Calculated properties

Crystal  Space group  Case  Functional  Remark  Result
TiGa7  Fm-3m  biaxial ε_∥ = -0.5%, (001) plane  r2SCAN meta-GGA  -  DOS within ~0.2 eV of E_F 0.495 states/eV per atom; energy relative to the unstrained structure 0.301 meV per atom; avg. in-plane stress (+ = tension) -0.553 GPa
Cd3PtGa3Ge2  P-62m  fixed Mg3PtGa3Ge2 cell  DFT (PBEsol)  doubtful  DOS within ~0.2 eV of E_F 0.380 states/eV per atom